At the DFT-r2SCAN level, Ga₁₂MnY₃ in #123 shows a m(Mn) of 3.82 μ_B. According to DFT-r2SCAN, ZnPdCa in #189 has a n(Pd 4d) per atom summed over filled states of 9.7, a mean energy of the filled palladium 4d states measured from the Fermi level of -3.13 eV, a n(Zn 3d) per atom summed over filled states of 10 and a mean energy of the filled zinc 3d states measured from the Fermi level of -7.28 eV.